Computed values

Sb2Se3(100)/AgLaOS(102) heterointerface; r2SCAN+rVV10 with HSE06 band edges; ΔE_v (film relative to the substrate): 0.29 eV; ΔE_c (film relative to the substrate): -0.76 eV
VN on ZnO(10-10); r2SCAN with HSE06 band edges (remark: this method failed its lab check); n-type barrier height: 0.02 eV; p-type barrier height: 2.48 eV
Pm-3m SrTl(110) on Cmcm Zr3AlN(001); r2SCAN+rVV10; work of separation: 1.69 J m-2; minimum interfacial distance: 2.81 angstrom; contact potential difference: -0.77 eV
Cd(0001)/wurtzite-type ZnO(10−10) interface; r2SCAN+rVV10 (remark: this method failed a lab check: a work of adhesion's change between two substrates); work of separation: 0.96 J m-2; work of adhesion (lesser of the work of separation and twice the metal surface energy): 0.92 J m-2; wetting angle: 0 deg
Pt_Ti at the C54-TiSi2(010)/Si(001) interface, sheet concentration of 0.67×10¹⁴ atoms/cm²; DFT (r2SCAN) (remark: another sort of site lies lower; an idealized interface; this method failed its lab check); electron Schottky barrier height shift, doped minus undoped: 0.02 eV
Hf2Ga3 on In2AsP(110); r2SCAN with HSE06 band edges (remark: this method failed its lab check); n-type barrier height: -0.05 eV; p-type barrier height: 0.81 eV
HfS2/MgAl2Se4 vdW heterojunction; r2SCAN+rVV10 with HSE06 band edges; ΔE_c (top layer relative to the bottom layer): -1.601 eV
junction between GaN and AlxGa1−xN (x = 0.375) (substrate: GaN(10−10)); HSE06 + SOC; ΔE_c (second layer relative to the first layer): 0.364 eV; calculated energy gap of the first layer: 3.222 eV; calculated energy gap of the second layer: 3.818 eV
Pb3Mo on amorphous ZrO2; r2SCAN with HSE06 band edges (remark: a learned potential made the glass; doubtful); p-type barrier height: 3.746 eV
Zr(0001)/trigonal boria-type B2O3(01−11) interface; r2SCAN+rVV10 with HSE06 band edges; n-type barrier height: 3.23 eV
MoGe2(101) deposited on NbFeSb(110); r2SCAN+rVV10 with HSE06 band edges (remark: this method failed a lab check: a barrier's change between two metals on one substrate); n-type barrier height: 0.43 eV; p-type barrier height: 0.83 eV
CoGa on an AlGaN2(10-10) substrate; DFT (r2SCAN); γ_int: 1.66 J m-2